Computed values

[PBEsol] hexagonal PtNi₅ (P-6m2): cell volume per atom = 11.5 A^3/atom
[PBEsol] Cd3ZnTe2S2 (Pmm2): longitudinal sound velocity v_l (polycrystalline) = 3.719 km s⁻¹, polycrystalline shear wave velocity = 1.784 km s⁻¹, Θ_D (elastic) = 197.7 K
[PBEsol] galena (PbS) (Fm-3m): calculated band gap = 0.19 eV; vs measured: band gap = 0.4 eV (298 K)
[PBEsol] rhombohedral Sc₂GeSb (R-3m): density of states N(E) averaged over approximately E_F ± 0.2 eV = 0.546 states/eV per atom, mean Fermi speed = 5.162 10⁵ m/s
[LDA] rhombohedral KAgF₂ (R-3m) (remark: doubtful: it includes the strain energy of another functional's geometry): enthalpy of formation = -1.87 eV atom⁻¹
[PBEsol] orthorhombic InAlAsSb (Pmm2), -1.2% strain applied along the [010] axis: calculated min. direct gap = 0.219 eV
[EAM (force field)] orthorhombic W₂AuPd₃ (Pmm2), +1.6% strain applied along the [001] axis: lowest zone-center optical phonon frequency (negative if imaginary) = 24.03 cm^-1
[PBEsol+SOC] tetragonal SrCo₂GeP (I4mm): density of states N(E) averaged over approximately E_F ± 0.2 eV = 0.572 states/eV per atom
[r2SCAN+D3(BJ)] trigonal Pd₂In₃ (P-3m1): density of states N(E) averaged over approximately E_F ± 0.2 eV = 0.263 states/eV per atom
[r²SCAN] tetragonal Mn₂Ge (I4/mmm): density of states N(E) averaged over approximately E_F ± 0.4 eV = 0.652 states/eV per atom, spin polarization near E_F = -41.45 %, maximum local spin moment = 3.945 Bohr magnetons
[r²SCAN] Mg2SeTe (I-42d), at 3 GPa (remark: without LO-TO splitting): top zone-centre optical mode = 327 cm^-1
[r²SCAN] CaMgTl2Br3Cl3 (P1) (remark: doubtful): Hill shear modulus = 12.47 GPa, VRH-averaged elastic modulus E = 32.89 GPa, frequency of the highest optical mode at Γ in the computed cell = 286.1 cm^-1, CaMgTl₂Cl₆–CaMgTl₂Br₆ mixing energy (R-3 endmembers as reference) = -4.919 meV/atom, Hill-averaged Poisson ratio = 0.319, longitudinal sound velocity v_l (polycrystalline) = 3.162 km s⁻¹
[r²SCAN] trigonal InGaAl₄As₆ (P3m1) (remark: doubtful): phonon thermal conductivity along the c-axis at 300 K = 13.06 W/m·K
[PBEsol] Ba6S5Te (C2/m): static dielectric constant ε_0 = 15.8
[MACE-MPA-0 (machine-learned potential)] orthorhombic HfSi₂GeSe₈ (Cmm2): cell volume per atom = 23.6 A^3/atom
[PBEsol] tetragonal CaRuNiGa₂ (I-4m2) (remark: doubtful): c-axis Drude plasma frequency = 1.044 eV, ρ_0λ along c = 138.0 10⁻¹⁶ Ω m²
[HSE06] cubic LaNiBi (F-43m): calculated min. direct gap = 1.397 eV, hole effective mass m_h* harmonically averaged over directions = 0.172 m₀
[r²SCAN] MoRh2 (Cmcm): density of states N(E) averaged over approximately E_F ± 0.2 eV = 0.827 states/eV per atom, direction-averaged Drude plasma frequency = 4.891 eV, orientation-averaged ρλ product = 8.895 10⁻¹⁶ Ω m²
[r²SCAN] orthorhombic BaIrRh (Imma): enthalpy of formation = -0.15 eV atom⁻¹
[PET-MAD-S 1.6 (machine-learned potential)] monoclinic Nb₆Al₂InC₃ (Cm): bulk modulus B = 169 GPa
[r²SCAN] orthorhombic W₃Pt₆CoCu₂ (Cmmm): enthalpy of formation = -0.24 eV atom⁻¹
[PBEsol] Fe2SnSi (Immm): cell volume per atom = 12.5 A^3/atom
[vdW-DF3-opt1] monoclinic Nb₂AsP (Pc), strained +5.4% in shear between [100] and [010]: E_strain = 11.64 meV/atom, τ = 4.214 GPa
[PET-MAD-S 1.6 (machine-learned potential)] monoclinic SrCu₂Sn₂ (C2/m): lowest zone-center optical phonon frequency (negative if imaginary) = 75.88 cm^-1